{"formula": "orthorhombic CuCdAlTe3", "sg": "C2221", "xc": "r²SCAN", "average volume per atom [Å³/atom]": 30}
{"formula": "rhombohedral Sr2Rh3Ga", "sg": "R-3m", "case": "wavelength: 1000, thickness: 10", "xc": "r²SCAN", "minimum plasma frequency over polarization directions [eV]": 3.66, "second-highest principal plasma energy divided by the highest": 0.86, "spectral reflectance at 1000 nm [%]": 62, "plasmonic quality factor −ε1/ε2 at 1000 nm": 0.17, "lightness L*": 81, "CIELAB a*": -3}